| Formula | System | Method | Remark | ⁶⁷Zn isotropic hyperfine parameter A_iso [MHz] | ⁶⁷Zn HFC tensor principal value of least magnitude [MHz] | Zinc-67 principal hyperfine parameter A of intermediate magnitude [MHz] | Largest-magnitude principal value of the ⁶⁷Zn hyperfine tensor [MHz] |
|---|---|---|---|---|---|---|---|
| amorphous InGaZnO4 | Zn atom (neighbours O at 1.90, 1.91, 1.99 and 2.03 Å; nearest metal Zn at 2.86 Å; 4.37 Å from the defect) at an O vacancy holding two H (charge +1; as two H on metals; the missing O was bonded to 3 In and 1 Zn; nearest metals Zn at 1.7 Å, In at 2.3 Å, In at 2.3 Å, In at 2.5 Å and Zn at 3.0 Å) | LAK on r2SCAN geometries | a learned potential made the glass; the structure isn't a minimum in HSE06; the isotropic part lacks core polarization; this form is never the stable one in HSE06 | 6.0 | 4.8 | 5.3 | 8.0 |